DFT results

[MS-PBEl] (10-10)-oriented rhombohedral AuCu2Y4Zn surface (#166), film 7.1 angstroms in thickness (remark: doubtful: it includes the strain energy of another functional's geometry): surface energy per unit area = 1.2 J m-2
[vdW-DF3-opt1] In2Ga3P2Sb3 (Cm), (010) surface, 8.5 Å film (remark: doubtful: it includes the strain energy of another functional's geometry): surface energy per unit area = 0.6 J m-2
[HSE06] (010)-oriented monoclinic Hf3N6Sc2Y surface (#12), film 9.6 angstroms in thickness (remark: doubtful: it includes the strain energy of another functional's geometry): surface energy per unit area = 3.2 J m-2
[vdW-DF-cx] (010)-oriented monoclinic Hg2S4SeZn3 surface (#8), film 3.9 angstroms in thickness (remark: doubtful: it includes the strain energy of another functional's geometry): surface energy per unit area = 0.5 J m-2